DFT results

Compound  Space group  System  Method  Result
trigonal ordered AlAs₀.₅P₀.₅  P3m1  +3% biaxial strain in the (10-10) plane  PBE+D3  energy relative to the unstrained structure 19.05 meV per atom; mean in-plane normal stress in the tension-positive convention 4.497 GPa
rhombohedral YSc₂Al₂N₅  R3m  -1% biaxial strain in the (0001) plane  PET-MAD-S 1.6+D3(BJ) (machine-learned potential)  energy relative to the unstrained structure 3.460 meV per atom; mean in-plane normal stress in the tension-positive convention -5.377 GPa
monoclinic ordered Ge₀.₂₅Si₀.₇₅O₂  C2/m  +1% biaxial strain in the (100) plane, other dimensions held  CHGNet 0.3.0 (machine-learned potential)  energy relative to the unstrained structure 3.240 meV per atom; mean in-plane normal stress in the tension-positive convention 5.970 GPa
monoclinic Al₃PAsSb  Cm  +4.5% biaxial strain in the (001) plane, other dimensions held  SevenNet-l3i5 (machine-learned potential)  energy relative to the unstrained structure 40.25 meV per atom; mean in-plane normal stress in the tension-positive convention 5.247 GPa
PbBi2Se4  -  sheet, +3% uniaxial strain in its plane, at right angles to a shortest lattice vector, other dimensions held  PET-OMAD-S (machine-learned potential)  energy relative to the unstrained structure 3.831 meV per atom; in-plane uniaxial stress (+ tensile, − compressive) 1.919 N/m
tetragonal Mg₂ZnCdO₄  P-4m2  +2% uniaxial strain along [110]  RPBE  energy relative to the unstrained structure 0.975 meV per atom; uniaxial stress σ (positive in tension) 1.188 GPa
2H-Si₀.₅Ge₀.₅  -  +2.4% uniaxial strain along [11-20], other dimensions held  DFT-PBEsol  energy relative to the unstrained structure 6.099 meV per atom; uniaxial stress σ (positive in tension) 3.736 GPa
monoclinic ordered PtSi₀.₇₅Ge₀.₂₅  Pm  +1.5% biaxial strain in the (001) plane  PET-OMAD-S (machine-learned potential)  energy relative to the unstrained structure 5.324 meV per atom; mean in-plane normal stress in the tension-positive convention 3.635 GPa
cubic LaFe₄P₁₂  Im-3  +2.25% biaxial strain in the (001) plane, other dimensions held  MACE-MPA-0 (machine-learned potential)  energy relative to the unstrained structure 18.02 meV per atom; mean in-plane normal stress in the tension-positive convention 8.582 GPa
TlSe-type thallium indium disulfide  -  +4.5% shear strain between [001] and [100]  DFT (LDA)  energy relative to the unstrained structure 1.983 meV per atom; shearing stress (τ) 0.588 GPa
WPCl  -  sheet, +2% biaxial strain in its plane  DFT-PBEsol  energy relative to the unstrained structure 8.911 meV per atom; mean in-plane 2D stress (positive = tensile) 2.588 N/m
FePtPdNi  Pmmm  -3.6% biaxial strain in the (010) plane, other dimensions held  SevenNet-0 (machine-learned potential)  energy relative to the unstrained structure 36.99 meV per atom; mean in-plane normal stress in the tension-positive convention -13.67 GPa
NaFeAs  P4/nmm  -2% biaxial strain in the (001) plane  PET-OMat-S (machine-learned potential)  energy relative to the unstrained structure 3.407 meV per atom; mean in-plane normal stress in the tension-positive convention -1.419 GPa
β-lithium antimonide  -  -2.4% biaxial strain in the (111) plane  MACE-MPA-0 (machine-learned potential)  energy relative to the unstrained structure 6.501 meV per atom; mean in-plane normal stress in the tension-positive convention -2.575 GPa
trigonal WMoSTe₃  P3m1  +2.4% shear strain between [11-20] and [0001]  rVV10  energy relative to the unstrained structure 0.668 meV per atom; shearing stress (τ) 0.361 GPa
hexagonal MoSSe  P-6m2  +3.6% biaxial strain in the (0001) plane, other dimensions held  PBE+D3(BJ)  energy relative to the unstrained structure 34.27 meV per atom; mean in-plane normal stress in the tension-positive convention 7.961 GPa
orthorhombic ordered Sc₀.₇₅Al₀.₂₅N  Cmmm  +1% uniaxial strain along [001]  DFT (LDA)  energy relative to the unstrained structure 1.265 meV per atom; uniaxial stress σ (positive in tension) 4.111 GPa
tetragonal potassium tetrachloropalladate(II)  P4/mmm  +0.75% biaxial strain in the (001) plane  rev-vdW-DF2  energy relative to the unstrained structure 0.348 meV per atom; mean in-plane normal stress in the tension-positive convention 0.256 GPa
monoclinic Co₃Fe  C2/m  -2.4% biaxial strain in the (001) plane  SevenNet-0 (machine-learned potential)  energy relative to the unstrained structure 7.091 meV per atom; mean in-plane normal stress in the tension-positive convention -4.353 GPa
kesterite-type CZTS  -  +3.38% shear strain between [100] and [001]  PET-MAD-S 1.6 (machine-learned potential)  energy relative to the unstrained structure 2.995 meV per atom; shearing stress (τ) 1.432 GPa
clinoenstatite (magnesium metasilicate)  -  +2.4% uniaxial strain along [100]  DFT-PBEsol  energy relative to the unstrained structure 3.424 meV per atom; uniaxial stress σ (positive in tension) 4.432 GPa
PdNb2Te6  -  sheet, -0.75% biaxial strain in its plane  PET-OMAD-S (machine-learned potential)  energy relative to the unstrained structure 0.781 meV per atom; mean in-plane 2D stress (positive = tensile) -0.433 N/m
WMoSe2Te2  P3m1  +1% biaxial strain in the (0001) plane  optB88-vdW  energy relative to the unstrained structure 2.577 meV per atom; mean in-plane normal stress in the tension-positive convention 1.662 GPa
rhombohedral Hf₄ZrCN₄  R3m  +2.4% uniaxial strain along [1-100]  PET-OMat-S (machine-learned potential)  energy relative to the unstrained structure 7.027 meV per atom; uniaxial stress σ (positive in tension) 7.845 GPa
orthorhombic Na₄SeSO₈  F222  -1.2% uniaxial strain along [100]  DFT (r2SCAN)  energy relative to the unstrained structure 0.436 meV per atom; uniaxial stress σ (positive in tension) -0.863 GPa
tetragonal HfZrGe₂O₈  I-4  +2% biaxial strain in the (100) plane, other dimensions held  DFT-PBE  energy relative to the unstrained structure 11.85 meV per atom; mean in-plane normal stress in the tension-positive convention 8.566 GPa
Sr  Im-3m  +0.8% biaxial strain in the (001) plane  PET-MAD-S 1.6 (machine-learned potential)  energy relative to the unstrained structure 0.051 meV per atom; mean in-plane normal stress in the tension-positive convention 0.031 GPa
rhombohedral TaWMoN₃  R3  +4.5% biaxial strain in the (0001) plane, other dimensions held  PET-MAD-S 1.6 (machine-learned potential)  energy relative to the unstrained structure 82.90 meV per atom; mean in-plane normal stress in the tension-positive convention 27.09 GPa
rhombohedral ordered Cd₀.₂₅Zn₀.₇₅O  R3m  -1.5% biaxial strain in the (0001) plane  DFT-PBEsol  energy relative to the unstrained structure 3.782 meV per atom; mean in-plane normal stress in the tension-positive convention -2.994 GPa
hexagonal Co₆PtNi  P-6m2  +1% uniaxial strain along [11-20]  PET-OMat-S (machine-learned potential)  energy relative to the unstrained structure 0.844 meV per atom; uniaxial stress σ (positive in tension) 2.285 GPa
tetragonal NiFe  P4mm  -1% biaxial strain in the (001) plane  PET-OMat-S (machine-learned potential)  energy relative to the unstrained structure 1.651 meV per atom; mean in-plane normal stress in the tension-positive convention -2.434 GPa
wurtzite indium antimonide  -  +3% biaxial strain in the (11-20) plane, other dimensions held  PET-OMat-S (machine-learned potential)  energy relative to the unstrained structure 16.39 meV per atom; mean in-plane normal stress in the tension-positive convention 2.224 GPa